compound & system & theory & remark & result \\
\hline
V_O in free-standing monolayer BiOCl & - & dielectric-dependent range-separated hybrid r2SCAN & one charge is never the lowest in HSE06 (negative U); such values missed their lab check & (+1/+2) CTL above the VBM 3.16 eV; (+1/+2) CTL below the CBM 1.77 eV; ε(+2/+1) − E_vac -5.65 eV; (0/+1) CTL above the VBM 2.87 eV; (0/+1) CTL below the CBM 2.06 eV; ε(+1/0) − E_vac -5.93 eV \\
gaseous InCl(NEt2)⁺ & singlet, cation of: chloro(diethylamido)indium & ωB97X-D3(BJ) & the ion is at best metastable & zero-point energy 3.815 eV \\
amorphous WO3, OH coverage 4.1 nm⁻² (native WOx model) & reaction Ru(dmbd)(CO)3 → C9H9O3Ru* + H* (by C-H scission; Ru(dmbd)(CO)3 = tricarbonyl(2,3-dimethylbutadiene)ruthenium), 1.46 nm² cell, gas at 10 Pa & transition-state theory on HSE06-D3(BJ)//r2SCAN+rVV10 & r2SCAN+rVV10 missed its lab check on sticking probabilities; one patch of a glass that a learned potential made; with estimated vibrations & base-10 logarithm of the unimolecular rate constant from the adsorbed state in s⁻¹ at 250 °C -3.7 \\
SiHOC(CH3)(CHC(CH3)(O))* → SiH* + acac* on Mo(110) & acac: acetylacetonate & harmonic transition-state theory on RPBE//rev-vdW-DF2 & - & log₁₀ of the forward rate constant k_f (s⁻¹) at 200 °C 12.8; log₁₀ of the forward rate constant k_f (s⁻¹) at 300 °C 12.8; log₁₀ of the forward rate constant k_f (s⁻¹) at 400 °C 12.8; log10 k_b (s⁻¹ per site, unit coverages) at 300 °C 4.4 \\
gaseous GaMe2(O2CH) & name: (formato)dimethylgallium & CCSD(T)//ωB97X-D3(BJ) & not checked against measurements & ionisation energy (vertical) 10.26 eV; ionization energy (adiabatic) 9.29 eV; adiabatic electron affinity (AEA) for forming the rearranged anion 0.03 eV; vertical detachment energy (VDE) of the structurally rearranged anion 1.81 eV \\
decomposition of adsorbed C2H5 to adsorbed CH3 and adsorbed CH2 on the Rh(111) surface & - & optB88-vdW//rev-vdW-DF2 & the same calculation in rev-vdW-DF2 missed its lab check & transition-state energy relative to the adsorbed reactant 1.12 eV \\
reaction cyclo[CH(Si)CHCHCHCH]* → (Cp)* + Si* on Si-terminated ZrSi2(021) (axes c < a < b) & - & harmonic transition-state theory on r2SCAN+rVV10//rev-vdW-DF2 & the same calculation in rev-vdW-DF2 missed its lab check on barriers; the saddle has no imaginary mode on a rigid slab & log₁₀ of the forward rate constant k_f (s⁻¹) at 200 °C 8.6; log₁₀ of the forward rate constant k_f (s⁻¹) at 300 °C 9.2; log₁₀ of the forward rate constant k_f (s⁻¹) at 400 °C 9.6; log10 k_b (s⁻¹ per site, unit coverages) at 300 °C 7.5 \\
ZnO (P63mc) with F on 1.39% of the O sites (5.9×10²⁰ cm⁻³) & periodic array of neutral dopants, at the undoped r2SCAN lattice, no spin-orbit coupling & TASK on r2SCAN geometries & the same calculation in HSE06 missed its lab check & computed bandgap shift of the undoped host with the same number of added electrons and a uniform compensating background -0.029 eV; absorption-edge upshift ΔE (undoped host + jellium, same electron concentration n) 0.857 eV; electron optical effective mass (undoped host, same electron concentration, jellium background) 0.397 m₀; bare plasma energy of the jellium-doped host at the same electron density 1.43 eV \\
Ga-Zn-O in the amorphous phase (Ga:Zn at. ratio 1:2) & O atom (of a hydroxyl; neighbours Ga at 1.92 Å (which has 4 O), Zn at 2.08 Å (4 O), Zn at 2.22 Å (5 O); H at 0.970 Å; 0.97 Å from the defect) at interstitial H (charge +1; as a hydroxyl; nearest metals Ga at 2.4 Å, Zn at 2.5 Å, Zn at 2.6 Å, Ga at 2.8 Å and Zn at 3.1 Å) & HSE06 on r2SCAN geometries & such values missed their lab check; a learned potential made the glass & nuclear quadrupole coupling constant C_Q of ¹⁷O -6.09 MHz; quadrupole asymmetry parameter η 0.44 \\
non-crystalline Ga2O3 & O atom (bonded to 3 Ga; 3.96 Å from the defect) (the lower in coupling of 2 such) at an O vacancy (charge +2; the missing O was bonded to 3 Ga; nearest metals Ga at 1.7 Å, Ga at 2.0 Å, Ga at 2.0 Å, Ga at 3.0 Å and Ga at 3.5 Å) & HSE06 on r2SCAN geometries & such values missed their lab check; a learned potential made the glass; includes a lasting rearrangement of the glass & nuclear quadrupole coupling constant C_Q of ¹⁷O 4.31 MHz \\
clean ruthenium (0001) surface & dichlorobis(cyclopentadienyl)hafnium adsorbed, 1.01 nm² cell & optB88-vdW//r2SCAN+rVV10 & not checked against measurements & molecular ΔE_ads (negative for binding) -1.60 eV \\
Σ3 (55-1)/(117)[1-10] asymmetric tilt grain boundary in fluorite NiSi2 & - & PBEsol + Landauer transport & the same calculation in r2SCAN missed its lab check on pure metals' clean boundaries & area-normalized resistance 3.07 fΩ m²; mean electron reflection probability for incidence from the (55-1) grain 64.5 %; mean electron reflection probability for incidence from the (117) grain 62.8 %; Landauer conductance divided by cross-sectional area 0.2070 ×10¹⁵ S/m² \\
one indium atom on a free-standing, defect-free hexagonal BN monolayer & where it lands, in a periodic sheet of 72 atoms & r2SCAN+rVV10 & - & E_HOMO vs. vacuum level on the side with the atom -2.97 eV; LUMO level, with the atom-side vacuum level as zero -2.40 eV \\
Cu2O(100) with 5.6 bridging OH/nm² (model of native copper oxide) & tetrakis(dimethylamido)titanium adsorbed, 1.43 nm² cell & transition-state theory on HSE06-D3(BJ)//r2SCAN+rVV10 & not checked against measurements & Arrhenius desorption activation energy of the intact molecule at 250 °C 1.16 eV; decadic logarithm of the molecular desorption rate constant in s⁻¹ at 150 °C 5.0; decadic logarithm of the molecular desorption rate constant in s⁻¹ at 250 °C 7.7; decadic logarithm of the molecular desorption rate constant in s⁻¹ at 350 °C 9.5; decadic logarithm of the molecular desorption rate constant in s⁻¹ at 450 °C 10.8 \\
free-standing (110) slab of tetragonal (P42/nmc) ZrO2 with 6 cation layers & indexed on a 3.6 × 3.6 × 5.2 Å cell, with 2 × (O replaced by 2 F) on each face per 26 Å² cell & r2SCAN on r2SCAN+rVV10 geometries & not checked against measurements; it may have no barrier to the lower form; only metastable & surface energy per unit area (mean of both faces, relative to the crystal and free HF and H2O at 0 K) -1.5 J/m2; formation energy relative to bulk monoclinic P21/c and gas-phase HF and H2O at 0 K -324.9 meV per cation; substitution energy per O replaced with 2 F, relative to the clean slab, with HF as reactant and H2O as by-product (negative if exothermic) -2.761 eV; magnitude of the vacuum-level offset between the two faces 0.12 eV \\
hydroxylated α-cristobalite SiO2(101) (4.9 OH/nm², single silanols) & etch step (*O)2(*S)SiF + HF(g) + H2O(g) → (*O)2SiF2 + *SH + H2O(g) (HF breaking the Si-S back bond, with H2O as the proton's relay; S in place of one of the site's O neighbours), 1.63 nm² cell & r2SCAN+rVV10 & - & pre-reaction highest occupied energy level of the slab with respect to vacuum -7.27 eV; energy of the lowest unoccupied state of the initial slab, referenced to vacuum -1.59 eV; out-of-plane dipole change per cell at the transition state (relative to the surface before reaction, positive outwards) 0.16 e Å \\